crystal, symmetry, functional, result, experiment
LiFeNi₂, Fm3̄m, r²SCAN, mass per unit volume 6.77 g cm⁻³; energy relative to competing phases 63 meV/atom; cohesive energy of the solid 3.92 eV/atom; DOS at the Fermi level 0.56 per eV per atom, -
Y₃Sn₂Si, Cmcm, r²SCAN, mass per unit volume 5.76 g cm⁻³; energy relative to competing phases 39 meV/atom; cohesive energy of the solid 4.76 eV/atom; DOS at the Fermi level 0.47 per eV per atom, -
Ba₂CaUO₆, P2₁/c, PBE, mass per unit volume 6.44 g cm⁻³; energy relative to competing phases -36 meV/atom; cohesive energy of the solid 6.20 eV/atom, -
NiGaSiH, I4/mmm, r²SCAN, mass per unit volume 5.76 g cm⁻³; energy relative to competing phases 302 meV/atom; cohesive energy of the solid 3.60 eV/atom; DOS at the Fermi level 0.26 per eV per atom, -
La₂SnTe₃, Pccm, HSEsol, mass per unit volume 7.09 g cm⁻³; energy relative to competing phases 81 meV/atom, -
K₂CaVCl₆, P2₁/c, PBE, mass per unit volume 2.37 g cm⁻³; energy relative to competing phases 18 meV/atom; cohesive energy of the solid 3.66 eV/atom, -
wurtzite indium monoantimonide, -, r²SCAN, mass per unit volume 5.58 g cm⁻³; energy relative to competing phases 10 meV/atom; DOS at the Fermi level 0.00 per eV per atom, "InSb (zincblende, F-43m): density = 5.78 g/cm³ (298 K)"
LiCo2Ge, Fm-3m, r²SCAN, mass per unit volume 7.71 g cm⁻³; energy relative to competing phases 98 meV/atom; cohesive energy of the solid 3.80 eV/atom, -